Simulation summary

Compound, Symmetry, Case, Functional, Remark, Result
Ag3PS4, "I-42m, #121", "-3% biaxial strain in the (001) plane, other dimensions held", PBEsol, -, strain energy per atom 18.54 meV/atom; half-trace of the in-plane stress tensor (compression negative) -5.016 GPa
Be2Zn2STe3, "R3m, #160", +1.12% shear strain between [11-20] and [0001], PET-MAD-S 1.6 (machine-learned potential), -, strain energy per atom 0.278 meV/atom; shear component of the stress tensor 0.344 GPa
In2Al5Sb6As, "R3m, #160", -4.5% biaxial strain in the (0001) plane, PBEsol, -, strain energy per atom 44.02 meV/atom; half-trace of the in-plane stress tensor (compression negative) -5.535 GPa
SrV10O15, "Cmce, #64", +3% uniaxial strain along [010], r2SCAN, -, strain energy per atom -44.60 meV/atom
Fe2Pd3Pt2Ni, "Amm2, #38", "-4.5% uniaxial strain along [010], other dimensions held", SOGGA, doubtful, strain energy per atom 39.80 meV/atom
MnCoPd2Ni2, P2/m, -1.5% uniaxial strain along [010], PET-OMat-S (machine-learned potential), -, strain energy per atom 1.668 meV/atom; uniaxial stress (tension positive) -2.914 GPa
Ba2Pt3CuSn4, "P-4m2, #115", +4.5% uniaxial strain along [001], PBEsol, doubtful, strain energy per atom 10.68 meV/atom
BaLaZnNbO6, "P1, #1", -1% uniaxial strain along [001], MACE-MPA-0 (machine-learned potential), -, strain energy per atom 0.592 meV/atom; uniaxial stress (tension positive) -1.419 GPa
Hf3PtSe8, "P-3m1, #164", -1.5% biaxial strain in the (0001) plane, r²SCAN+D3(BJ), -, strain energy per atom 5.703 meV/atom; half-trace of the in-plane stress tensor (compression negative) -2.503 GPa
Ti4WCu3, "P4/mmm, #123", "-4.5% biaxial strain in the (100) plane, other dimensions held", EAM (force field), -, strain energy per atom 59.65 meV/atom; half-trace of the in-plane stress tensor (compression negative) -15.27 GPa
TiAl7, "Fm-3m, #225", -1% biaxial strain in the (001) plane, EAM (force field), -, strain energy per atom 1.487 meV/atom; half-trace of the in-plane stress tensor (compression negative) -1.471 GPa
MgHf2Ni4Al, "P-3m1, #164", -0.5% biaxial strain in the (10-10) plane, MACE-MPA-0 (machine-learned potential), -, strain energy per atom 0.626 meV/atom; half-trace of the in-plane stress tensor (compression negative) -1.356 GPa
BiZnPTe, "R-3m, #166", "+1% biaxial strain in the (0001) plane, other dimensions held", PET-OMat-S+D3(BJ) (machine-learned potential), -, strain energy per atom 1.606 meV/atom; half-trace of the in-plane stress tensor (compression negative) 1.018 GPa
HfTiMo2N2, "Pm, #6", +4.5% shear strain between [001] and [010], MACE-MPA-0 (machine-learned potential), -, strain energy per atom 7.077 meV/atom; shear component of the stress tensor 3.983 GPa
Sc4NiPt3Cu4Sn4, "P-43m, #215", +1% biaxial strain in the (001) plane, PBEsol, doubtful, strain energy per atom 0.161 meV/atom
Y2Ru2O7 pyrochlore, -, -0.5% uniaxial strain along [001], PBEsol, doubtful, strain energy per atom 0.228 meV/atom; uniaxial stress (tension positive) -1.165 GPa